{"formula": "cubic Sc₂O₃", "sg": "Ia3̄", "case": "substitutional As impurity at the O site", "xc": "DD-RSH-CAM", "shortest As–O bond length, q = +5 [Å]": 1.73, "arsenic displacement from the lattice site in the +5 charge state [Å]": 1.64, "shortest As–O bond length, q = +4 [Å]": 1.74, "arsenic displacement from the lattice site in the +4 charge state [Å]": 1.78, "shortest As–O bond length, q = +3 [Å]": 1.81, "arsenic displacement from the lattice site in the +3 charge state [Å]": 1.76}
{"formula": "orthorhombic ZrHfO₄", "sg": "Cmmm", "case": "As in an interstitial position", "xc": "DFT-HSE06", "remark": "the guest may have taken a host atom's site", "shortest As–O bond length, q = +3 [Å]": 1.74}
{"formula": "YAG (Y3Al5O12)", "sg": "Ia-3d", "case": "As on Al's site, on the 16a site with 6 O neighbours at a mean 1.92 Å", "xc": "DFT-HSE06", "shortest As–O bond length, q = +2 [Å]": 1.83, "arsenic displacement from the lattice site in the +2 charge state [Å]": 0.00, "shortest As–O bond length, q = 0 [Å]": 2.08, "arsenic displacement from the lattice site in the 0 charge state [Å]": 0.01}
{"formula": "rutile GeO₂", "case": "substitutional As impurity at the O site", "xc": "DFT-HSE06", "shortest As–O bond length, q = +5 [Å]": 1.78, "arsenic displacement from the lattice site in the +5 charge state [Å]": 1.36, "shortest As–O bond length, q = +3 [Å]": 1.82, "arsenic displacement from the lattice site in the +3 charge state [Å]": 1.15, "shortest As–O bond length, q = +1 [Å]": 1.92, "arsenic displacement from the lattice site in the +1 charge state [Å]": 0.72}